HSE gives an O vacancy near the interface of amorphous SiO2 on amorphous InGaZnO4 (model 2) (0.5 Å into the amorphous InGaZnO4 from interface 2) (remark: one site in one model; one charge is only metastable; the glass itself may hold the carrier; the defect moves or rebonds away from this site; a lower structure may be missing; this method missed its lab check) an ε(+2/0) − E<sub>VBM</sub>, a-InGaZnO<sub>4</sub> of 3.15 eV.
TASK predicts that V_O+NH near the interface of amorphous Al<sub>2</sub>O<sub>3</sub> on amorphous InGaZnO<sub>4</sub> (2.4 Å into the a-InGaZnO<sub>4</sub> from interface 1) (remark: one site in one model; one charge is only metastable; the glass itself may hold the carrier; the same calculation in HSE06 missed its lab check) has an ε(+1/0) − E<sub>VBM</sub>, a-InGaZnO<sub>4</sub> of -0.05 eV.
HISS predicts that near-interfacial V_O in an amorphous HfO<sub>2</sub>/InGaZnO<sub>4</sub> bilayer, both layers amorphous (a-HfO<sub>2</sub> side, 0.0 Å from interface 1, local coordination 2 Hf + 1 In + 1 Zn) (remark: one site in one model; one charge is only metastable; includes a wider rearrangement of the stack; not converged with the cell's size; a lower structure may be missing; the same calculation in HSE06 missed its lab check) has an ε(+2/+1) − E<sub>VBM</sub>, a-InGaZnO<sub>4</sub> of 4.88 eV and an ε(+2/0) − E<sub>VBM</sub>, a-InGaZnO<sub>4</sub> of 4.09 eV.